First-principles data

formula & case & theory & remark & result \\
\hline
the reaction Ru(CH2CHCH2)2(cod)* + O* → Ru(CH2CHCH2)(CH2CHCH)(cod)* + OH* on Ru(0001) precovered with 7.5 O per nm² & 1.59 nm² cell, cod: 1,5-cyclooctadiene & harmonic transition-state theory on rev-vdW-DF2 & this method missed its lab check on clean surfaces' barriers; may be too fast, as any rise to the separated fragments isn't counted & log10(k$_f$/s⁻¹) at 200 °C, per site at unit coverages -1.0; log10(k$_f$/s⁻¹) at 300 °C, per site at unit coverages 1.3; log10(k$_f$/s⁻¹) at 400 °C, per site at unit coverages 3.0 \\
alpha-quartz silica & (V$_{O}$ + C$_{O}$) complex, overall spin moment 2 μB when the defect charge is 0, 1 μB when it is -1 & HSE06 & the spin is unsure; such energies were too low in their lab check & vertical emission energy for radiative electron capture at charge state 0 2.27 eV; vertical excitation energy from the defect level to the CBM, initial charge state -1 4.63 eV; classical (Franck-Condon) emission energy for radiative hole capture at charge -1 3.19 eV; vertical photoionization energy for hole emission from charge state 0 5.55 eV \\